Calculated properties

* N vacancy with added OH near the interface of Si3N4 on the polar faces of GaN, 1.2 Å into the amorphous Si3N4 from interface 1, the Ga face, (0001), of GaN against Si3N4: r2SCAN (remark: one site in one model; the passivant doesn't stay bonded at the defect; the same calculation in HSE06 missed its lab check) +2/0 trap level above the GaN valence band edge 1.75 eV
* reaction Cu(P(CH3)3)(Cp)* → Cu(cyclo[CCHCHCHCH])(P(CH3)3)* + H* on Al-terminated θ-CuAl2(001) precovered with 3.3 (Cp) per nm², 1.83 nm² cell: harmonic transition-state theory on optB88-vdW//rev-vdW-DF2 (remark: the same calculation in rev-vdW-DF2 missed its lab check on clean surfaces' barriers; the surface itself rearranges; the layer rearranges into a higher form than its reference, and a lower one may exist; the search may have missed a lower arrangement of the layer; any barrier to entering the layer is left out; may be too fast, as any rise to the separated fragments isn't counted) log10 γ (reaction probability per gas-phase collision with the surface, no blocking by the layer, 300 °C) -4.8
* H interstitial near the SiO₂/4H-SiC(11̄00) interface, 5.6 Å into the amorphous SiO2 from interface 2, bonded to 1 O at charge +1, bonded to 1 O at charge -1, Fermi level at the VBM of 4H-SiC, against H2 molecules: r2SCAN (remark: one site in one model; not checked against measurements) defect formation energy in charge state +1 -0.15 eV
* Rh(acac)(cod)–purge–Al(CH₃)₃–purge sequence for thermal ALD of Rh on Rh(211), doses: 10 Pa for 2 s then 100 Pa for 10 s, with 5 s purges, acac: acetylacetonate, cod: 1,5-cyclooctadiene: a mean-field microkinetic model on optB88-vdW//rev-vdW-DF2 (worse than guessing on published processes) (remark: this model missed its lab check; every site acts as a step edge in the model; the precursor already loosens a ligand as it lands; the model has no sink for the precursor's carbon, so any that stays limits growth; no growth of Rh, with solid C favoured; that may be false, as this functional puts deposition too far uphill) net Rh loading per cycle at T = 100 °C 0.00 atoms/nm², net Rh loading per cycle at T = 200 °C 0.00 atoms/nm², net Rh loading per cycle at T = 300 °C 0.00 atoms/nm², net Rh loading per cycle at T = 400 °C 0.00 atoms/nm²
* O vacancy in the vicinity of the a-SiO₂/a-HfO₂ interface (model no. 2), 1.8 Å into the amorphous HfO2 from interface 1, total charge 0, reaction: among the atoms of the O vacancy + H2, a step that breaks Hf-O, Hf-O, Hf-H, Hf-H, Hf-O and Hf-O and forms Hf-H, Hf-H, Hf-O and Hf-H: HISS (remark: one path at one site in one model; not checked against measurements) energy of the initial state with respect to the neutral site plus free H₂ -1.06 eV, energy change from the isolated neutral site and gaseous H₂ to the final state -1.86 eV
* amorphous Al₂O₃/amorphous InGaZnO₄ heterostructure, O vacancy with added S (charge 0; 2.6 Å into the amorphous InGaZnO4 from the interface; nearest its centre are S at 0.0 Å, Ga at 2.2 Å and Zn at 2.3 Å) in a stack: PBEsol on HSE06 geometries (remark: atoms' shifts narrowly missed their lab check; one small model of the interface) defect-induced initial-state O 1s core-level shift for one atom 3.3 Å from the defect center 0.06 eV, defect-induced initial-state O 1s core-level shift for one atom 3.4 Å from the defect center -0.03 eV, defect-induced initial-state O 1s core-level shift for one atom 3.5 Å from the defect center -0.03 eV
* product-side complex on the gas-phase ligand-exchange pathway from WH₃Cl₃ + SiH₄ to WH₄Cl₂ + SiH₃Cl, singlet: ωB97M-V//ωB97X-D3(BJ) (remark: not checked against measurements) H(298 K) − ΣH(free reactants, 298 K) 8.2 kJ mol⁻¹
* zinc-blende indium arsenide [F4̄3m], In-site vanadium, neutral, 2 unpaired electrons: PBEsol (remark: the host's gap nearly or wholly closes in this functional) V self-force constant (same in all directions) 10.5 eV/Å²
* reaction H₃PO₄(aq) + Hf(OH)₃(NHHf(OH)₃)(aq) → P(O)(OH)₂(OHf(OH)₃)(aq) + Hf(OH)₃(NH₂)(aq), undissociated molecules at 1 mol/L in pure water, no explicit solvent: ωB97M-V/C-PCM//B3LYP-D4 (remark: checked against only a few measurements) change in Gibbs energy on reaction at 25 °C -79.1 kJ mol⁻¹
* nickel monoaluminide (NiAl) [Pm3̄m], solute Bi atoms, rich limits set by the pure elements or spontaneous vacancies, ignoring other compounds: optB86b-vdW on r2SCAN geometries (remark: the same calculation in r2SCAN missed its lab check; may not be converged with the cell's size; this route is in doubt) activation energy for Ni-vacancy-mediated diffusion at equilibrium under Ni-rich conditions, referenced to the most stable site 5.85 eV, Al-rich equilibrium activation enthalpy of diffusion via V_Ni, with its most stable site as the zero of energy 2.66 eV
* amorphous phase of In-Ga-Zn-O with 2:3:1 cation stoichiometry, O atom (bonded to 2 In and 2 Ga; 3.12 Å from the defect) at an O vacancy holding one H (charge +1; as H on metal; the missing O was bonded to 2 Ga and 1 Zn; nearest metals Ga at 1.7 Å, Ga at 1.7 Å, Zn at 2.6 Å, Ga at 3.5 Å and Zn at 3.5 Å): r2SCAN (remark: not checked against measurements; a learned potential made the glass; includes a lasting rearrangement of the glass; without the cell's charged background, about 0.2 eV higher per unit of positive charge; with the core hole its sign may differ) initial-state chemical shift of the O 1s binding energy from its mean in the defect-free film 0.99 eV, defect-induced initial-state shift in the O 1s binding energy of the same atom 0.23 eV
* bare Pt(111), ordered monolayer of the phosphonic acid C12H27O3P (R-PO(OH)2 → RPO3H* + ½ H2, R = dodecyl): rev-vdW-DF2 (remark: not checked against measurements; a small difference, which magnifies errors) grafting energy per additional molecule between grafting densities of 3.75 and 4.28 nm⁻² (negative = favourable) -1.1 eV